First-principles data

compound; symmetry; system; method; remark; ionization energy [eV]
InGa3Se3S; -; Fe substituting for Ga (next to 1 In, 1 S and 2 Se) in a sheet, 1 in 12; r²SCAN; -; 5.53
tetragonal yttrium niobate; I41/a; (101) face, film thickness 9.3 Å; vdW-DF2; -; 5.92
HgNaCsTe2; I-4m2; (100) face, film thickness 4.8 Å; PBEsol; -; 4.08
AuBa2P; -; (110)-oriented slab, film thickness ~8 Å, plane indexed on the ordered lattice, Bi replacing the outermost P atoms; r²SCAN; -; 3.08
Zn2HgS3; P21; (110) face, film thickness 11.4 Å; r²SCAN+D3(BJ); -; 6.21
AmRbO2F2; R-3m; (11-20) face, film thickness 4.2 Å; r²SCAN; -; 4.11
MoWSeTe3; -; two-dimensional structure; HSE06; doubtful; 5.41
Hg4CdS2Se3; Imm2; (100) face, film thickness 6.4 Å; PBEsol; -; 5.39
Mo3S3SeTe2; Cm; sheet, 2 layers; rVV10; doubtful; 4.15
Mg3SeTe2; Cc; (010) surface, 20.0 Å film; BLYP; -; 5.53
HfCu2Tl2S4; C2/m; (010) face, film thickness 3.7 Å; PBEsol; -; 5.23
potassium manganese chloride; P4/mbm; (100) face, film thickness 3.4 Å; BLYP; not the ground state; 4.49